First-principles data

Crystal, Symmetry, System, Method, Remark, Result
clean Ge(001)-(2×1), -, "neutral Te atom on Ge's site, 1.28 nm² supercell", rev-vdW-DF2//r²SCAN+rVV10, r2SCAN+rVV10 missed its lab check; may include the trapping of the dopant's carrier, segregation energy from the ninth atomic layer to the second atomic layer (negative if favourable) -1.48 eV; segregation energy from the ninth atomic layer to the third atomic layer (under a dimer row) (negative if favourable) -0.97 eV; segregation energy from the ninth atomic layer to the fourth atomic layer (between the dimer rows) (negative if favourable) -0.57 eV; segregation energy from the ninth atomic layer to the sixth atomic layer (negative if favourable) -0.29 eV
amorphous In-Zn oxide (In:Zn = 1:2), -, "O atom (bonded to 4 Zn; 3.10 Å from the defect) at an O vacancy (charge 0; the missing O was bonded to 4 Zn; nearest metals Zn at 1.4 Å, Zn at 1.6 Å, Zn at 1.7 Å, Zn at 2.3 Å and Zn at 3.1 Å)", r2SCAN, not checked against measurements; a learned potential made the glass; with the core hole its sign may differ, initial-state O 1s binding-energy shift (relative to its element's mean in the defect-free film) 0.09 eV; initial-state O 1s binding-energy shift (relative to the same atom without the defect) 0.16 eV
"one Ta atom on free-standing monolayer h-BN with a single B vacancy, at 2% biaxial tension", -, where it lands, r²SCAN+rVV10, -, Bader charge of Ta 1.59 e; Hirshfeld moment of Ta 1.70 μB; net spin moment 2 μB; shortest Ta-N distance 1.93 Å
pristine Al(111), -, "C atom (bonded to 3 H and C; one of 2 alike) of intact adsorbed AlMe2(OiPr), coverage 0.91 × 10¹⁴ cm⁻²", r²SCAN on r²SCAN+rVV10 geometries, the hole is probably overscreened in this small cell, "Bader charge of C (with the core hole, counting its charge) -1.09 e; adsorbate's gain of Bader electrons with the core hole (which overstates the charge transfer) 0.47"
O vacancy holding one H in amorphous In-Al oxide (In:Al = 2:1), -, -, HISS, a learned potential made the glass; not checked against measurements, "standard deviation over sites of the reaction energy per H of filling the vacancy from H2 gas (charge 0 when empty and +1 when filled, Fermi level at the conduction band minimum) 0.34 eV; standard deviation over sites of the reaction energy per H of filling the vacancy from H2 gas (charge +2 when empty and +1 when filled, Fermi level at the conduction band minimum) 0.50 eV"
ZrO2:Sn (6.25 cat%) in the monoclinic P21/c phase, -, "film constrained in plane to the (001) net of the polar phase, biaxially strained by 0%, own lowest-energy orientation, alloy modeled by one Zr30Sn2O64 SQS", PBEsol, not checked against measurements, energy relative to the polar Pca21 film -41.3 meV per formula unit
"initially bare W(100), after adsorbing 7.5 F per nm²", -, "removal of one surface atom as WF(g), 0.80 nm² cell", r²SCAN+rVV10, not checked against measurements; an upper bound; r2SCAN+rVV10's magnetism here may be an artefact, "removal energy (at the easiest site found, with any ligands taken from the surface) 8.54 eV"
BiSbTe3, P2/m, "As on Sb's site, an ordered alloy, with the pure elements as reservoirs", HSE06, an unsure finite-size correction; not checked against measurements, formation energy with Fermi level in mid gap 0.51 eV; most stable charge with Fermi level in mid gap 0.00 e; formation energy with Fermi level at valence band top (charge 0) 0.51 eV
zircon-type ZrSiO4, -, Ni interstitial (Ni_i), HSE06, a lower state may be missing; this method missed its lab check on levels, zero phonon line (hole capture at charge +1) 3.42 eV; relaxation energy (hole capture at charge +1) 1.42 eV; mean phonon energy (hole capture at charge +1) 64 meV; lower bound on the Huang Rhys factor (hole capture at charge +1) 22.3; classical barrier to nonradiative capture (hole capture at charge +1) 0.70 eV; emission peak if radiative (hole capture at charge +1) 1.99 eV
monoclinic hafnia, -, "Zr–Sr defect pair (ZrHf–SrHf), charge -1, spin 1/2, about C1 symmetry, nucleus: Hf with 7 O at 2.02 to 2.42 Å, 2.03 Å from the atom with the most spin", HSE06, -, net spin on the atom (in its Voronoi cell) -0.016 electrons; net s spin on the atom (in its PAW sphere) -0.001 electrons; net p spin on the atom (in its PAW sphere) -0.001 electrons; net d spin on the atom (in its PAW sphere) -0.015 electrons
"(100) surface of Si0.5Ge0.5 with each dimer capped by OH at silicon and H at germanium, the groups alternating sides along the row", -, "O atom (in CO; bonded to C) of reacted CO (inserted into a surface Ge-Si bond), coverage 0.82 × 10¹⁴ cm⁻²", r²SCAN on r²SCAN+rVV10 geometries, one random arrangement of the alloy; other products may be lower, Bader charge of O (ground state) -1.13 e
(2×1)-reconstructed Si(100) surface with each dimer atom capped by a single H, -, "gain peak (mostly the antisymmetric deformation of CH3 bonded to C) in the infrared difference spectrum (after less before, reacting groups only, field normal to the surface, 20 cm-1 line width) of the step Si-H* + Si(nPr)Cl3 → Si-Si(nPr)Cl2* + HCl, 1.2 nm² surface cell", r²SCAN+rVV10, not checked against measurements; the product may have lower forms, "infrared intensity gained (per cell, as that of one line of the same height) 5.2 km/mol"